DFT results

Q: What does optB86b-vdW give for monoclinic Ti<sub>3</sub>NbB<sub>4</sub> (Cm, no. 8) (remark: doubtful: it includes the strain energy of another functional's geometry)?
A: The energy of mixing from NbB and TiB in the Cmcm structure is -6.571 meV/atom.